First-principles data

MgHgIn<sub>4</sub>S<sub>8</sub> (F-43m, no. 216), (110) biaxial strain, ε<sub>∥</sub> = +4.5%, ε<sub>⊥</sub> = 0 by PBEsol → directional harmonic mean hole mass ⟨1/m<sub>h</sub>*⟩⁻¹ 1.012 mₑ, energy relative to the unstrained structure 41.57 meV atom⁻¹, average of the two in-plane principal stresses (tension taken as positive) 5.880 GPa
Ga<sub>5</sub>AlSb<sub>6</sub> (P3m1, no. 156), P = 6 GPa by r2SCAN+rVV10 → directional harmonic mean hole mass ⟨1/m<sub>h</sub>*⟩⁻¹ 0.122 mₑ
CdH2O2 (P-3m1), +3% uniaxial strain along [11-20] by LDA → directional harmonic mean hole mass ⟨1/m<sub>h</sub>*⟩⁻¹ 1.044 mₑ, energy relative to the unstrained structure 2.235 meV atom⁻¹, uniaxial tensile stress (negative in compression) 2.569 GPa
GaNO<sub>4</sub> (I-4, no. 82) by LDA → directional harmonic mean hole mass ⟨1/m<sub>h</sub>*⟩⁻¹ 2.570 mₑ, arithmetic mean of the Voigt and Reuss shear moduli 24.50 GPa, VRH-averaged elastic modulus E 64.78 GPa, C<sub>11</sub> 97.91 GPa, C<sub>12</sub> 27.85 GPa
tetragonal perovskite BTO by PBE → directional harmonic mean hole mass ⟨1/m<sub>h</sub>*⟩⁻¹ 1.221 mₑ
LaOH (Fddd, no. 70), P = 6 GPa by PBE → directional harmonic mean hole mass ⟨1/m<sub>h</sub>*⟩⁻¹ 1.152 mₑ
LaSbAl<sub>2</sub>O<sub>6</sub> (R3, no. 146) by PBEsol → directional harmonic mean hole mass ⟨1/m<sub>h</sub>*⟩⁻¹ 1.775 mₑ
ordered Sn<sub>0.5</sub>Si<sub>0.5</sub>O<sub>2</sub> (Ima2, no. 46) by r2SCAN (remark: doubtful) → directional harmonic mean hole mass ⟨1/m<sub>h</sub>*⟩⁻¹ 1.774 mₑ
Os2Si3 (P-4c2) by PBEsol → directional harmonic mean hole mass ⟨1/m<sub>h</sub>*⟩⁻¹ 0.297 mₑ
zirconium(IV) chloride (P2/c, no. 13), P = 4 GPa by LDA (remark: doubtful) → directional harmonic mean hole mass ⟨1/m<sub>h</sub>*⟩⁻¹ 1.089 mₑ
lithium niobite (P6<sub>3</sub>/mmc, no. 194), -3.6% strain along the [0001] axis, no transverse cell relaxation by LDA → directional harmonic mean hole mass ⟨1/m<sub>h</sub>*⟩⁻¹ 0.566 mₑ
ScGe<sub>2</sub>SbTe<sub>5</sub> (P3m1, no. 156) by LDA (remark: doubtful: the gap is so narrow that the bands may be inverted) → directional harmonic mean hole mass ⟨1/m<sub>h</sub>*⟩⁻¹ 0.081 mₑ